* SeTa₂ (P4/nmm): HSE12s+SOC N(E) within ~0.2 eV of EF 0.555 states/eV per atom
* Al₂As₂In₃N₃ (R3m): HSE06 (remark: doubtful) N(E) within ~0.2 eV of EF 0.062 states/eV per atom
* CoScSi (P4/nmm): r²SCAN N(E) within ~0.2 eV of EF 0.526 states/eV per atom, isotropic shear modulus μ (Hill approximation) 82.22 GPa, modulus of elasticity (Hill average) 203.0 GPa, elastic stiffness c11 241.9 GPa, elastic stiffness c12 86.01 GPa, elastic stiffness c13 78.53 GPa
* β-tungsten monoboride, uniaxially strained by +2.4% along [010]: r2SCAN+rVV10 N(E) within ~0.2 eV of EF 0.391 states/eV per atom, mean carrier speed at the Fermi energy 6.920 10⁵ m/s
* CNb₃ (Immm): PBEsol N(E) within ~0.2 eV of EF 0.756 states/eV per atom, mean carrier speed at the Fermi energy 3.321 10⁵ m/s, Drude ħω_p (rms average over x, y and z) 4.092 eV, bulk resistivity × MFP, directional mean 11.45 10⁻¹⁶ Ω m²
* TiCuAl2 (P4/mmm), on the lattice of ScCuAl2: r²SCAN N(E) within ~0.2 eV of EF 0.512 states/eV per atom, mean carrier speed at the Fermi energy 4.418 10⁵ m/s
* Al₃Cu₂Pt (Cmmm): PBEsol N(E) within ~0.2 eV of EF 0.267 states/eV per atom, isotropic shear modulus μ (Hill approximation) 52.04 GPa, modulus of elasticity (Hill average) 140.0 GPa, Poisson's ratio (Voigt–Reuss–Hill average) 0.345, polycrystalline P-wave velocity 5.162 km s⁻¹, S-wave velocity of the polycrystalline material 2.510 km s⁻¹
* AgAl₂Zn₄ (C2/m): r²SCAN (remark: doubtful) N(E) within ~0.2 eV of EF 0.327 states/eV per atom
* Ir₃Rh (Cmmm): LDA N(E) within ~0.2 eV of EF 1.006 states/eV per atom, mean carrier speed at the Fermi energy 6.212 10⁵ m/s
* GaO₄Zn₃ (I4̄2m): r²SCAN N(E) within ~0.2 eV of EF 0.095 states/eV per atom
* Au₂CuInSn₂ (R3m), using the AgInAu₂Sn₂ cell parameters: PBEsol N(E) within ~0.2 eV of EF 0.336 states/eV per atom, Drude ħω_p (rms average over x, y and z) 6.123 eV, intraband plasma energy for polarisation parallel to the basal plane 6.197 eV, Drude ħω_p (c-axis component) 5.971 eV, bulk resistivity × MFP, directional mean 13.15 10⁻¹⁶ Ω m², product of resistivity and electron mean free path in the ab plane 12.92 10⁻¹⁶ Ω m²
* Nb2MoCo (P4/mmm): PBEsol+SOC N(E) within ~0.2 eV of EF 0.919 states/eV per atom, largest single-site spin moment (m_max) 0.888 μ_B, magnitude of the largest atomic orbital magnetic moment 0.063 μ_B
* Rb2PdCuF6 (Fm-3m): PBEsol+SOC N(E) within ~0.2 eV of EF 0.376 states/eV per atom, largest single-site spin moment (m_max) 0.007 μ_B
* Au₂Pd₂Sn (I4/mmm), using the Pd₂Au₂Al cell parameters: optB88-vdW N(E) within ~0.2 eV of EF 0.370 states/eV per atom
* MgNZr₂ (R3̄m): LAK N(E) within ~0.2 eV of EF 0.563 states/eV per atom, mean carrier speed at the Fermi energy 3.456 10⁵ m/s
* L12 Ir₃Ti, +1% equibiaxial strain in (001): r²SCAN N(E) within ~0.2 eV of EF 0.649 states/eV per atom, mean carrier speed at the Fermi energy 4.913 10⁵ m/s, total energy per atom referenced to zero strain 4.312 meV atom⁻¹, average in-plane stress (σxx + σyy)/2 (tensile > 0) 4.654 GPa